Simulation summary

formula; case; theory; shortest nonbonded distance from adsorbate F to surface Al [Å]; largest change in C-F bond length on adsorption [Å]; largest change in C-H bond length on adsorption [Å]
CH₂F₂ on fluorinated α-Al₂O₃(0001), bridging F density 15.3 × 10¹⁴ cm⁻²; molecular adsorption, coverage 0.73 nm⁻²; r2SCAN+rVV10; 3.29; 0.005; 0.000